{"formula": "orthorhombic AlCo", "sg": "Pnma, no. 62", "xc": "rev-vdW-DF2", "mean density of states in a window of roughly ±0.2 eV centred on EF [states/eV per atom]": 0.893}
{"formula": "vacancy-ordered double perovskite Cs₂TeBr₆", "xc": "r2SCAN", "hole effective mass (harmonic mean over directions) [m_e]": 1.718}
{"formula": "AgCo2AlTe4", "sg": "I-42m", "xc": "r2SCAN", "remark": "not the ground state; doubtful", "mean density of states in a window of roughly ±0.2 eV centred on EF [states/eV per atom]": 0.826}
{"formula": "tetragonal IrNiP", "sg": "P4/nmm, no. 129", "xc": "MACE-MPA-0 (machine-learned potential)", "heat of formation [eV atom⁻¹]": -0.37}
{"formula": "MgGaSiN3", "sg": "Cc", "xc": "HSE06+BSE", "median optical transition energy E_med [eV]": 8.215}
{"formula": "trigonal Pb₃SnCd₂S₆", "sg": "P3̄m1, no. 164", "xc": "MACE-MPA-0 (machine-learned potential)", "lowest optical-branch frequency at the BZ center (negative for an imaginary mode) [cm^-1]": 14.94}
{"formula": "beta-MoGe₂", "sg": "I4/mmm, no. 139", "case": "(100) plane strained biaxially by +2.4%", "xc": "r2SCAN", "cell length c [Å]": 8.388, "crystal density [g/cm³]": 8.574, "mean nearest-neighbor separation [Å]": 2.700, "min. Mo–1NN distance [Å]": 2.717, "distance from Mo to its farthest first-shell neighbor [Å]": 2.849, "perpendicular strain ε⊥ along the (100) normal [%]": -1.320, "measured": "unstrained MoGe2 (β, I4/mmm): a = 3.313, c = 8.195 Å (X-ray diffraction); unstrained MoGe2 (β, MoSi2 type, I4/mmm): density 8.91 g/cm³ (X-ray)"}
{"formula": "monoclinic HfZr₂S₆", "sg": "C2/m, no. 12", "xc": "HSE06+D3(BJ)", "calculated minimum direct band gap [eV]": 1.785}